Calculated properties

According to LDA, IrSF (P3m1, #156) has a theoretical minimum direct band gap of 1.886 eV.
According to HSE06, Sn5S6 (C2/m, #12) has a theoretical minimum direct band gap of 0.985 eV.
At the HISS level, a two-dimensional structure of NbOBr2 (C2, #5) (thickness of 2 layers) shows a theoretical minimum direct band gap of 2.549 eV.
At the r2SCAN level, the (010) surface of Fr2Zn2Te3 (C2/m) (8.9 Å film) (remark: doubtful: the cells may differ in a second way, such as a distortion that only some of them made, so their differences needn't come from the stated change) shows a theoretical minimum direct band gap of 2.231 eV.
At the vdW-DF2 level, a two-dimensional structure of PtS2Cl2 (C2/m, #12) (thickness of 2 layers) shows a theoretical minimum direct band gap of 0.759 eV.
According to HSEsol, ZnHgMg2S4 (11-20) (P3m1, #156) (thickness t = 8.0 Å) has a theoretical minimum direct band gap of 3.010 eV.
According to HISS+SOC, W2SrBaO8 (100) (I-4m2, #119) (thickness t = 11.8 Å) has a theoretical minimum direct band gap of 6.957 eV.
At the optPBE-vdW level, SnTi2O6 (11-20) (P-31m, #162) (thickness t = 10.0 Å) shows a theoretical minimum direct band gap of 2.426 eV.
According to r2SCAN, HfBaAs2 (11-20) (R-3m, #166) (thickness t = 4.0 Å) has a theoretical minimum direct band gap of 1.302 eV.
At the MS1 level, Bi2AgSe3Cl (010) (P21/m, #11) (thickness t = 8.2 Å) shows a theoretical minimum direct band gap of 1.002 eV.
At the HSE06+D3(BJ) level, In3Ga3STe5 (Cm) shows a theoretical minimum direct band gap of 1.304 eV and a directionally averaged hole effective mass (harmonic mean) of 0.328 m₀.
At the HISS level, a slab model of the (100) surface of BiCdBaF (thickness ≈ 9 Å, indices referred to the ordered cell, As substituted for the outermost Bi) shows a theoretical minimum direct band gap of 1.170 eV.
At the PBEsol level, the (010) surface of InGa2BAs4 (Cm) (5.9 Å film) (remark: doubtful: the gap is so narrow that the bands may be crossed or inverted) shows a theoretical minimum direct band gap of 0.192 eV.
At the r2SCAN level, SrRa2Po3 (10-10) (P-3m1, #164) (thickness t = 13.1 Å) (remark: doubtful: the cell's symmetry or starting geometry may have kept it from a lower structure) shows a theoretical minimum direct band gap of 0.946 eV.
According to HSE06, NaRbTeBr6 (11-20) (P312, #149) (thickness t = 14.7 Å) has a theoretical minimum direct band gap of 2.179 eV.
At the HSE06 level, HgNaSe (010) (C2/m, #12) (thickness t = 10.7 Å) shows a theoretical minimum direct band gap of 2.548 eV.